Calculated properties

## cubic carbon in Fd-3m, substitutional Ag, spin magnetic moments of 2 and 1 μB in charge states -1 and -2, respectively
DFT-r2SCAN results
remark: the spin is unsure
mass-weighted lattice relaxation ΔQ between the -1 and -2 charge states: 0.79 amu^½ Å
peak atomic displacement for the -1/-2 charge-state pair: 0.06 angstrom

## α-cristobalite SiO2(101) with 4.9 single silanols per nm², etch step (*NH)SiF(CH3)2 + HF(g) + NH3(g) → *NH2 + NH3(g) + SiF2(CH3)2(g) (HF breaking the last Si-N back bond, with NH3 as the proton's relay), 1.63 nm² cell
HSE06-D3(BJ)//r2SCAN+rVV10 with a ωB97M-V cluster correction results
remark: r2SCAN+rVV10 missed its lab check on barriers; a higher saddle may lie on the way
saddle-point energy relative to the separated-reactant asymptote: -0.88 eV
activation energy of the reverse reaction starting from the adsorbed products: 0.35 eV

## clean TiN(100), band of the Ti-O stretch of O bonded to Mo and Ti (mixed with the Mo-O stretch of O bonded to Mo and Ti; the higher in wavenumber of 2 such; one mode per cell) at the reacting site after the step MoO2Cl2 → MoO2Cl* + Cl*, computational cell 1.2 nm² in area
r2SCAN+rVV10 results
remark: not checked against measurements; the product may have lower forms
IIR per cell (E ⊥ surface): 7.4 km/mol

## orthorhombic diantimony trisulfide, Be incorporated on the Sb sublattice, 4c Wyckoff site, 6 S neighbors, mean distance 2.84 Å
DD-RSH-CAM results
nearest-neighbour Be–S distance, charge state +1: 2.08 angstrom
Be displacement from the ideal lattice site, charge state +1: 0.71 angstrom
nearest-neighbour Be–S distance, charge state -1: 2.02 angstrom
Be displacement from the ideal lattice site, charge state -1: 1.09 angstrom

## HfZrO4 in Cmmm, Co on Hf's site
DFT-HSE06 results
remark: less sure for a partly filled d or f shell; a charge may not be stable; the host's gap may be too narrow; this method missed its lab check
E(3-/2-) - E_VBM: 5.33 eV
E_CBM - E(3-/2-): 0.03 eV

## bilayer of ZrSSe (Se-Zr-S from the bottom) on ZrSSe (S-Zr-Se from the bottom) in AbC CbA stacking, site letters run upward through the stack, cations lowercase and anions uppercase
rev-vdW-DF2 results
remark: not checked against measurements; sensitive to the choice of valence shells
stacking energy with respect to AbC AcB: 71.94 meV per unit cell
interlayer separation measured between the facing planes of atoms: 3.604 angstrom

## Nb-doped cubic SrTiO3 (Pm-3m) with 6.25% of the Ti sites substituted (1.0×10²¹ cm⁻³), neutral dopants in a periodic supercell, undoped r2SCAN lattice parameters, without SOC
TASK on r2SCAN geometries results
remark: not checked against measurements; forms that distort the whole host were lower
n/ND: 1

## amorphous oxide of Ga and Zn in the atomic ratio 1:5, O atom (bonded to 1 Ga and 3 Zn; 3.26 Å from the defect) at interstitial H (charge +1; as a hydroxyl; nearest metals Zn at 2.4 Å, Ga at 2.5 Å, Zn at 2.6 Å, Ga at 2.6 Å and Zn at 2.8 Å)
DFT-r2SCAN results
remark: such values missed their lab check; a learned potential made the glass
electric quadrupole coupling constant C_Q of the O-17 nucleus: 2.57 MHz
quadrupolar asymmetry parameter ηQ: 0.56